DFT results

monoclinic InGaZnO4 (indium gallium zinc oxide) (P2/m), Ga interstitial, Ga and Zn ordered in rows, charge +1, on the In site with 6 O at 2.15 to 2.21 Å, atom: O with 2 Ga at 2.01 Å, 1 In at 2.10 Å and 2 Zn at 2.20 to 2.45 Å, 2.1 Å from the defect by r2SCAN ΔSCF (remark: such values missed their lab check; metastable, as the same atoms form a lower defect) → O 1s XPS chemical shift vs. the equivalent site in the defect-free crystal 0.75 eV, O 1s core-level binding energy shift relative to the average over O sites in the perfect crystal 1.01 eV, initial-state component of the oxygen 1s XPS chemical shift, referenced to the same crystallographic site in the defect-free host 1.00 eV, final-state relaxation contribution to the O 1s BE shift from the perfect-lattice value at the same site -0.25 eV
(101) surface of α-cristobalite SiO2 with a single-silanol density of 4.9 nm⁻², O atom (in C13H17HfO4; bonded to C and Hf; accepting an H bond from O) of the adsorbed product of the step O-Hf(MeCp)2(OMe)* + O3 → O-Hf(MeCp)(OMe)(MeCpO3)* (earlier: Hf(MeCp)2Me(OMe) binds at O-H and loses Me as CH4), coverage 0.61 per nm² by HSE06 ΔSCF on r2SCAN+rVV10 geometries (remark: not checked against measurements; the product may have lower forms) → core-level O 1s binding-energy shift (relative to O bonded to C and Hf in gaseous Hf(MeCp)2Me(OMe)) 1.07 eV